{"compound": "P at the symmetric [1-210] tilt grain boundary with (10-13) boundary plane in hcp Ru", "system": "Γ = 1/0.67 atoms/nm²", "method": "r2SCAN", "remark": "this method missed its lab check", "solute segregation energy to the lowest-energy site from a substitutional site in bulk Ru (negative if bound) [eV]": -1.11}
{"compound": "Zn at the coincidence interface of Ru(0001) with Al-terminated α-Al2O3(0001)", "system": "area per solute 0.76 nm², supercell with 3:1 surface cells, rotation angle 30°, in-plane strains in Al2O3 of -1.6% and -1.6%", "method": "PBEsol", "remark": "not checked against measurements; an idealized interface, with no sites tried inside the Al2O3; the cell's two interfaces act on each other across the thin layer", "solute segregation energy to the lowest-energy site from a substitutional site in bulk Ru (negative if bound) [eV]": -0.90}
{"compound": "interfacial S in the Ru(0001)/Ti-TiN(111) coincidence interface (Ti-terminated TiN)", "system": "solute substitution for Ru at a distance of 1.2 Å from the interface plane, one solute per 1.01 nm², 16:13 surface-cell coincidence, 13.9° rotation, strain on TiN 0.3% and 0.3%", "method": "r2SCAN", "remark": "not checked against measurements; an idealized interface, with no sites tried inside the TiN", "ΔE_seg (bulk Ru substitutional reference, negative = exothermic segregation) [eV]": -1.88}
{"compound": "Ta at the coincidence interface of Ru(0001) with bcc Ta(110)", "system": "areal solute density 1/0.76 nm⁻², commensurate 6:5 surface cells, θ = 19.5°, ε(Ta) = 0.2%, -1.8%", "method": "PBEsol", "remark": "not checked against measurements; an idealized interface, with no sites tried inside the Ta", "solute segregation energy to the lowest-energy site from a substitutional site in bulk Ru (negative if bound) [eV]": -0.18}
{"compound": "Ta at the coincidence interface of Ru(0001) with Ta-terminated WC-type TaN(0001)", "system": "solute on the most compressed Ru site, one per 1.01 nm², 16:13 cell match, 13.9° rotation, TaN strain 2.2% and 2.2%", "method": "r2SCAN", "remark": "not checked against measurements; an idealized interface, with no sites tried inside the TaN", "ΔE_seg (bulk Ru substitutional reference, negative = exothermic segregation) [eV]": 0.21}
{"compound": "W at the Ru(0001)/Ti(0001) coincidence interface", "system": "areal solute density 1/1.01 nm⁻², commensurate 16:13 surface cells, θ = 13.9°, ε(Ti) = 2.2%, 2.2%", "method": "r2SCAN", "remark": "not checked against measurements; an idealized interface, with no sites tried inside the Ti", "solute segregation energy to the lowest-energy site from a substitutional site in bulk Ru (negative if bound) [eV]": -0.12}
{"compound": "W at the Ru(0001)/Si-terminated 3C-SiC(111) coincidence interface", "system": "most open Ru site, solute density 1/0.76 nm⁻², coincidence cell 4:3, twist 30°, ε(SiC) = 1.4%, 1.4%", "method": "r2SCAN", "remark": "not checked against measurements; an idealized interface, with no sites tried inside the SiC", "ΔE_seg (bulk Ru substitutional reference, negative = exothermic segregation) [eV]": -0.32}